Simulation summary

Compound  Space group  System  Functional  Result
Sr2Zn3As2O2 (100)  I4/mmm  8.1 Å thick film  vdW-DF-C09  VBM depth below vacuum 3.7 eV
AuCu6Sn5  P-6m2  neutral Cu interstitial, 36-atom cell  r2SCAN  electronic density of states near the Fermi level (within about 0.4 eV) 0.341 states/eV per atom
CsCl-type CsAu  Pm-3m  point defect Hg_Au, 1 in every 16 substituted  r2SCAN  unit cell dimension a 4.295 angstrom; average bond length at the dopant site (8 nearest neighbors) 3.856 angstrom; change in average atomic volume 1.120 %
Rb2MgCrH6  P-3m1  -  r2SCAN  atomic volume 16 Å^3/atom